Formula & System & Method & Remark & Transition level above valence band of 4H-SiC (+2/0) [eV] \\
\hline
vacant O site near the boundary between a nitrided SiO$_{2}$ film and the polar faces of the 4H polytype of SiC & interface 2: nitrided SiO$_{2}$/4H-SiC(000$\bar{1}$), C face, depth into amorphous SiO$_{2}$: 2.3 Å, site coordination: 2 Si & TASK & one site in one model; not converged with the cell's size; the same calculation in HSE06 missed its lab check & 0.55 \\